{"formula": "polar orthorhombic (Pca21) ZrO2 with Mg on 6.25% of the cation sites and compensating vacancies on 3.12% of the O sites", "case": "(001) film at 0% biaxial strain, one quasi-random Zr30Mg2O62 cell", "xc": "r2SCAN+rVV10", "remark": "the polar phase is strongly distorted", "average Born effective charge of Mg [e]": 2.27, "average Born effective charge of Zr [e]": 5.31, "average Born effective charge of O [e]": -2.64}
{"formula": "ZrO2 with the monoclinic P21/c structure, Mg acceptors on 3.12% of the cation sublattice, O-site vacancies (1.56%) providing charge compensation", "case": "clamped to the polar phase's (001) plane at +1% biaxial strain, in its own lowest orientation, one quasi-random Zr31MgO63 cell", "xc": "r2SCAN+rVV10", "average Born effective charge of Mg [e]": 2.28, "average Born effective charge of Zr [e]": 5.25, "average Born effective charge of O [e]": -2.62}
{"formula": "wurtzite ZnO with Mg on 50% of the cation sites, with the dopants confined to every second basal plane", "case": "stress-free, Zn24Mg24O48 cell", "xc": "r2SCAN+rVV10", "mean BEC of Mg perpendicular to c [e]": 1.80, "mean transverse (Born) effective charge Z*T of Mg for displacement and polarization along c [e]": 2.04, "mean BEC of Zn perpendicular to c [e]": 2.08, "mean transverse (Born) effective charge Z*T of Zn for displacement and polarization along c [e]": 1.91, "mean BEC of O perpendicular to c [e]": -1.94, "mean transverse (Born) effective charge Z*T of O for displacement and polarization along c [e]": -1.97}
{"formula": "monoclinic P21/c Hf0.5Zr0.5O2 co-doped with Mg (3.12%) and W (3.12%) on the cation sublattice", "case": "stress-free, one quasi-random Hf15Zr15MgWO64 cell", "xc": "r2SCAN+rVV10", "average Born effective charge of Mg [e]": 2.38, "average Born effective charge of Hf [e]": 5.20, "average Born effective charge of Zr [e]": 5.26, "average Born effective charge of W [e]": 6.74, "average Born effective charge of O [e]": -2.59}